Calculations on ScNiCoIn (space group F-43m, no. 216) (lattice fixed to that of ScIrCoIn) with rev-vdW-DF2+SOC yield a net magnetic moment μ of 0.23 μ_B/atom.
Calculations on TiRh2Li (space group P4/mmm, no. 123) with DFT (LDA) yield a calculated energy gap of 0.00 eV.
Calculations on GaAl5PAs5 (space group P3m1, no. 156) (+1.2% biaxial strain parallel to (0001)) with DFT-PBEsol (remark: doubtful) yield a low-frequency dielectric constant of 12.1.
Calculations on InGa3As3Sb (space group Pm) (on the lattice of InGa3P3Sb) with DFT-r2SCAN yield an avg. NN distance rNN of 2.440 Å and an avg. NN distance at the As site (4 neighbors) of 2.464 Å.